Calculated properties

| crystal | symmetry | system | method | result |
|---|---|---|---|---|
| monoclinic Si₄Ta₃Ti₂ | P2₁/c | - | optB88-vdW | density of states within about 0.4 eV of the Fermi energy 0.445 states/eV per atom |
| tetragonal CoNi₃Pt₁₂ | P4/mmm | on the lattice of CoPt12Pd3 | DFT-r2SCAN | density of states within about 0.4 eV of the Fermi energy 1.129 states/eV per atom; degree of spin polarisation around E_F -36.84 %; maximum local spin moment 2.285 μB |
| WMo2CrC4 | Pmm2 | Pmm2 order with 44% unlike pairs | DFT-PBEsol | density of states within about 0.4 eV of the Fermi energy 0.253 states/eV per atom |
| rhombohedral ordered Pd₄Ga₃Sn₀.₅Ge₀.₅ | R3 | -0.5% biaxial strain in the (0001) plane | DFT-r2SCAN | density of states within about 0.4 eV of the Fermi energy 0.204 states/eV per atom; total energy per atom referenced to zero strain 0.566 meV atom⁻¹; average in-plane stress (tensile positive) -1.049 GPa |
| orthorhombic Ag₂GaSbTe₄ | Fmm2 | - | AM05 | density of states within about 0.4 eV of the Fermi energy 0.188 states/eV per atom |
| orthorhombic AlFeMn₂Ta₂ | Cmcm | - | DFT-PBEsol | density of states within about 0.4 eV of the Fermi energy 0.898 states/eV per atom; degree of spin polarisation around E_F 36.78 %; Voigt–Reuss–Hill shear modulus 116.6 GPa; VRH-averaged elastic modulus E 299.8 GPa; maximum local spin moment 1.492 μB; isotropic Poisson ratio (VRH) 0.285 |
| WMo2TiSe8 | P3m1 | +3.6% uniaxial strain along [11-20], other dimensions held | HSE06+D3(BJ) | density of states within about 0.4 eV of the Fermi energy 0.086 states/eV per atom; total energy per atom referenced to zero strain 14.25 meV atom⁻¹; uniaxial stress σ (positive in tension) 6.328 GPa |
| monoclinic CrV₈W₃ | C2/m | - | OFR2 | density of states within about 0.4 eV of the Fermi energy 1.176 states/eV per atom |
| Pt7LiCu4 | Pmm2 | on the lattice of Ni7LiCu4 | DFT-r2SCAN | density of states within about 0.4 eV of the Fermi energy 0.470 states/eV per atom |
| Y2SbTe | R-3m | - | OFR2 | density of states within about 0.4 eV of the Fermi energy 0.414 states/eV per atom |
| tetragonal Au₁₄MnSn | P4/mmm | - | DFT-HSE06 | density of states within about 0.4 eV of the Fermi energy 0.277 states/eV per atom; degree of spin polarisation around E_F -0.08 %; maximum local spin moment 4.626 μB |
| tetragonal Al₆Fe₅Mn | P4/mmm | +1.12% shear strain between [110] and [001] | DFT (LDA) | density of states within about 0.4 eV of the Fermi energy 1.180 states/eV per atom; degree of spin polarisation around E_F -45.93 %; maximum local spin moment 1.989 μB |